First-principles data

We ran HSE06 (partly with r2SCAN force constants) + T-matrix and Boltzmann transport on W on Si's site in 4H-SiC (P63mc) (4H polytype, quasi-cubic (k) Si site, neutral, 2 unpaired electrons, averaged over directions) (remark: the same calculation in r2SCAN missed its lab check; leaves out scattering by the defect's spin or reorientation; from a small supercell, whose images affect the defect strongly) and found that its lattice thermal conductivity at 300 K (1e17 defects/cm³) is 463 W/(m K), its lattice thermal conductivity at 300 K (1e18 defects/cm³) is 422 W/(m K), its lattice thermal conductivity at 300 K (1e19 defects/cm³) is 313 W/(m K) and its lattice thermal conductivity at 300 K (1e20 defects/cm³) is 140 W/(m K).
When a Cl_i center in elemental silicon (defects of charge +1 at 1 × 10²⁰ cm⁻³, no scattering by free electrons or holes) is calculated with PBEsol (partly with r2SCAN force constants) + T-matrix and Boltzmann transport (remark: the same calculation in r2SCAN missed its lab check on dopants that give free carriers; from a small supercell, whose images affect the defect strongly; rough, as an atom is too loosely held to be harmonic), the lattice thermal conductivity at 300 K (free paths limited by boundaries to 20 nm) is 12.1 W/(m K), the lattice thermal conductivity at 300 K (free paths limited by boundaries to 100 nm) is 23.0 W/(m K) and the lattice thermal conductivity at 300 K (free paths limited by boundaries to 1000 nm) is 39.1 W/(m K).
When a Se_As center in indium(III) arsenide (defects of charge +1 at 1 × 10²⁰ cm⁻³, no scattering by free electrons or holes) is calculated with r2SCAN + T-matrix and Boltzmann transport (remark: this method missed its lab check on dopants that give free carriers; the defect's scattering is probably a little low; the host's gap nearly or wholly closes in this functional), the lattice thermal conductivity at 300 K (free paths limited by boundaries to 20 nm) is 3.16 W/(m K), the lattice thermal conductivity at 300 K (free paths limited by boundaries to 100 nm) is 6.93 W/(m K) and the lattice thermal conductivity at 300 K (free paths limited by boundaries to 1000 nm) is 14.0 W/(m K).
We ran PBEsol (partly with r2SCAN force constants) + T-matrix and Boltzmann transport on a P_i center in alpha-aluminium oxide (defects of charge +3 at 1 × 10²⁰ cm⁻³, no scattering by free electrons or holes) (remark: the same calculation in r2SCAN missed its lab check on dopants that give free carriers; the defect's scattering is probably a little low) and found that its lattice thermal conductivity at 300 K (perpendicular to c) is 25.5 W/(m K) and its lattice thermal conductivity at 300 K (along c) is 26.0 W/(m K).
We ran r2SCAN + T-matrix and Boltzmann transport on Cu on C's site in C (Fd-3m) (charge -1, 2 unpaired electrons, no free-carrier scattering) (remark: this method missed its lab check on dopants that give free carriers; leaves out scattering by the defect's spin or reorientation; rough, as it's largely extrapolated to long waves; rough, as its spin state depends on the k-points) and found that its lattice thermal conductivity at 300 K (1e21 defects/cm³) is 120 W/(m K).
When Fe on Al's site in wurtzite AlN (P63mc) (charge -1, 4 unpaired electrons, no free-carrier scattering, 1e20 defects/cm³, averaged over directions) is calculated with HSE06 (partly with r2SCAN force constants) + T-matrix and Boltzmann transport (remark: the same calculation in r2SCAN missed its lab check on dopants that give free carriers; the defect's scattering is probably a little low; leaves out scattering by the defect's spin or reorientation), the lattice thermal conductivity at 300 K (with only the defect's force-constant change) is 176 W/(m K).
When a Sb_P center in cubic boron monophosphide (neutral, defect concentration 1 × 10²⁰ cm⁻³) is calculated with PBEsol (partly with r2SCAN force constants) + T-matrix and Boltzmann transport (remark: the same calculation in r2SCAN missed its lab check), the lattice thermal conductivity at 300 K (with only the defect's mass change) is 150 W/(m K) and the lattice thermal conductivity at 300 K (with only the defect's force-constant change) is 406 W/(m K).
When Cl on N's site in BN (F-43m) (charge +2, no free-carrier scattering, 1e20 defects/cm³) is calculated with HSE06 (partly with r2SCAN force constants) + T-matrix and Boltzmann transport (remark: the same calculation in r2SCAN missed its lab check on dopants that give free carriers; the defect's scattering is probably a little low; from a small supercell, whose images affect the defect strongly), the lattice thermal conductivity at 300 K (with only the defect's force-constant change) is 665 W/(m K).